{"compound": "CaMg3", "space_group": "P63/mmc", "method": "PET-OMAD-S (machine-learned potential)", "B_0 [GPa]": 29}
{"compound": "kesterite CuLi2PS4", "method": "PET-OMAD-S+D3(BJ) (machine-learned potential)", "B_0 [GPa]": 53}
{"compound": "LaRuRhP2", "space_group": "I-4m2", "method": "SevenNet-l3i5 (machine-learned potential)", "B_0 [GPa]": 98}
{"compound": "CdK2Br2Cl2", "space_group": "#12", "method": "LDA", "B_0 [GPa]": 22}
{"compound": "Cu3PdPt2", "space_group": "#123", "method": "MACE-MPA-0 (machine-learned potential)", "B_0 [GPa]": 158}
{"compound": "Al2Ga3InAs6", "space_group": "#25", "method": "PBEsol", "B_0 [GPa]": 68}
{"compound": "NbVN2", "space_group": "Pmm2", "system": "1 + 1 superlattice", "method": "HSE06", "B_0 [GPa]": 354}
{"compound": "V3NbCN3", "space_group": "#156", "method": "PET-OMat-S (machine-learned potential)", "B_0 [GPa]": 324}
{"compound": "Ga4PAs2Sb", "space_group": "P-42m", "method": "PET-OMAD-S (machine-learned potential)", "B_0 [GPa]": 62}
{"compound": "LiCuGa2Se4", "space_group": "I-42m", "method": "PET-OMAD-S (machine-learned potential)", "B_0 [GPa]": 52}
{"compound": "PbGeO4", "space_group": "#113", "method": "PET-OMAD-S (machine-learned potential)", "B_0 [GPa]": 163}
{"compound": "Ni2SrSi2", "space_group": "#139", "method": "PBEsol", "B_0 [GPa]": 90}
{"compound": "SrCaCu2As2", "space_group": "P-3m1", "method": "PBEsol", "B_0 [GPa]": 68}
{"compound": "SnZr2N", "space_group": "#194", "method": "PBEsol", "B_0 [GPa]": 152}
{"compound": "Rh2Pd", "space_group": "#139", "method": "PET-OMat-S (machine-learned potential)", "B_0 [GPa]": 210}
{"compound": "PtBaSO6", "space_group": "#149", "method": "PBEsol", "B_0 [GPa]": 121}
{"compound": "Si4Ge2SnC", "space_group": "#8", "method": "PET-OMat-S (machine-learned potential)", "B_0 [GPa]": 57}
{"compound": "In2PSb", "space_group": "R3m", "method": "MACE-MPA-0+D3(BJ) (machine-learned potential)", "B_0 [GPa]": 53}
{"compound": "ordered Cd0.25Zn0.25Hg0.5Se0.75Te0.25", "space_group": "#8", "method": "PET-OMAD-S (machine-learned potential)", "B_0 [GPa]": 49}
{"compound": "GaInB2As3Sb", "space_group": "#8", "method": "PET-OMAD-S (machine-learned potential)", "B_0 [GPa]": 79}
{"compound": "Pt2PbSrBa2O6", "space_group": "#8", "method": "MACE-MPA-0 (machine-learned potential)", "B_0 [GPa]": 82}
{"compound": "Rh2FeMn3", "space_group": "#123", "method": "SevenNet-0 (machine-learned potential)", "B_0 [GPa]": 210}
{"compound": "Ga5NP3As", "space_group": "#44", "method": "PBEsol", "B_0 [GPa]": 93}
{"compound": "BaSc2S2Se2", "space_group": "Cccm", "method": "MACE-MPA-0 (machine-learned potential)", "B_0 [GPa]": 28}
{"compound": "Ga3AgAs2Se2", "space_group": "#115", "method": "r2SCAN", "B_0 [GPa]": 64}
{"compound": "TaRhCo4", "space_group": "F-43m", "method": "PET-OMat-S (machine-learned potential)", "B_0 [GPa]": 205}
{"compound": "YCaSe2", "space_group": "#123", "method": "PBEsol", "B_0 [GPa]": 70}
{"compound": "Rh4Ni", "space_group": "Immm", "method": "HSE06", "B_0 [GPa]": 274}
{"compound": "NbNi2Al", "space_group": "P63/mmc", "method": "PBEsol", "B_0 [GPa]": 197}
{"compound": "Ni3Sc5", "space_group": "#123", "method": "PBEsol", "B_0 [GPa]": 85}
{"compound": "Cr3Ta4", "space_group": "#191", "method": "BEEF-vdW", "B_0 [GPa]": 220}
{"compound": "Sc2WMo", "space_group": "P4mm", "method": "PET-OMat-S (machine-learned potential)", "B_0 [GPa]": 95}